With PBE+D3(BJ), we obtain for AlBAsSb in R3m, No. 160 a vt (polycrystal) of 3.443 km s⁻¹ and a Debye temperature from elastic wave velocities of 413.0 K.
Calculations on CuAlAsBr in I212121 with PBE yield a vt (polycrystal) of 1.847 km s⁻¹ and a Debye temperature from elastic wave velocities of 207.5 K.
With PBEsol, we obtain for In₂AlN₃ in P3m1, No. 156 a vt (polycrystal) of 3.269 km s⁻¹ and a Debye temperature from elastic wave velocities of 454.4 K.
Calculations on Ga3P2As in Imm2 with PBEsol yield a vt (polycrystal) of 3.298 km s⁻¹ and a Debye temperature from elastic wave velocities of 395.2 K.
With PET-OMat-S (machine-learned potential), we obtain for ordered Ta₀.₇₅Nb₀.₂₅N in C2/c, No. 15 a vt (polycrystal) of 3.660 km s⁻¹ and a Debye temperature from elastic wave velocities of 549.2 K.
With PET-OMAD-S (machine-learned potential), we obtain for VNbC2 in Imma a vt (polycrystal) of 4.706 km s⁻¹ and a Debye temperature from elastic wave velocities of 724.7 K.
Calculations on Ga3N2As in Imm2 with PBEsol yield a vt (polycrystal) of 3.426 km s⁻¹ and a Debye temperature from elastic wave velocities of 466.0 K.
Measurements on Cu2Se (Fm-3m) find a Debye temperature of 235 K (α). Calculations on cubic Cu2Se in Fm-3m with LDA (remark: doubtful) yield a vt (polycrystal) of 0.552 km s⁻¹ and a Debye temperature from elastic wave velocities of 75.96 K.
Calculations on Y₂InN₃ in C2/m, No. 12 with PET-OMat-S (machine-learned potential) yield a vt (polycrystal) of 3.512 km s⁻¹ and a Debye temperature from elastic wave velocities of 480.3 K.
Calculations on SnSi₅C₆ in P3m1, No. 156 with GFN1-xTB (tight binding) yield a vt (polycrystal) of 5.598 km s⁻¹ and a Debye temperature from elastic wave velocities of 816.8 K.
Calculations on GeTi₃O₈ in C2/m, No. 12 with PBEsol yield a vt (polycrystal) of 4.961 km s⁻¹ and a Debye temperature from elastic wave velocities of 761.2 K.
Experiment gives Au (Fm-3m) a transverse speed of sound of 1200 m/s (293 K, hard drawn) and a Debye temperature of 165 K (fcc, 0 K, calorimetric). Calculations on Au in Fm-3m with r2SCAN yield a vt (polycrystal) of 0.992 km s⁻¹ and a Debye temperature from elastic wave velocities of 129.4 K.
Calculations on Al₃P₂As in P3m1, No. 156 with PBE yield a vt (polycrystal) of 4.002 km s⁻¹ and a Debye temperature from elastic wave velocities of 474.2 K.
Calculations on cubic NaNbO₃ with PBE yield a vt (polycrystal) of 4.893 km s⁻¹ and a Debye temperature from elastic wave velocities of 696.7 K.
As measured, SiC (P63mc) has a Debye temperature of 1200 K (6H, 300 K). As measured, SiC (phase not stated) has a transverse speed of sound of 7.52 km/s (ceramic, 293 K, sintered). With GFN1-xTB (tight binding), we obtain for 6H-SiC in P63mc (started as P63mc) a vt (polycrystal) of 6.782 km s⁻¹ and a Debye temperature from elastic wave velocities of 996.9 K.
Calculations on AlB2-type BaGa₂ with PBEsol yield a vt (polycrystal) of 2.240 km s⁻¹ and a Debye temperature from elastic wave velocities of 243.4 K.